Calculated properties

PBEsol on rescaled r2SCAN geometries predicts that a free-standing 1.82 nm thick (111) film of OsAl in Pm-3m (21 atomic layers, both faces Al-terminated) (remark: not checked against measurements) has an excess energy over the bulk crystal (0 K, surplus atoms referred to Al metal) of 0.210 eV/atom and an excess energy per nominal surface area (0 K, surplus atoms referred to Al metal) of 2.27 J/m². r²SCAN predicts that a freestanding (010) thin film (t = 0.77 nm) of orthorhombic rhodium monosilicide in Pnma (thickness of 5 atomic planes) (remark: not checked against measurements; magnetic here, unlike the bulk, perhaps spuriously) has an excess energy over the bulk crystal (0 K) of 0.417 eV/atom and an excess energy per nominal surface area (0 K) of 1.89 J/m².